Computed values

Compound  Space group  Functional  CIELAB lightness  CIELAB a*  CIE b*  CIELAB chroma C*
ScTaRu2  P4/mmm  r²SCAN  78  -1  2  2
CaCoZnP  P4/nmm  r²SCAN  79  2  4  4
YPd7  Fm-3m  r²SCAN  78  1  3  3
Zr6Sn2C  Fm-3m  r²SCAN  75  0.00  2  2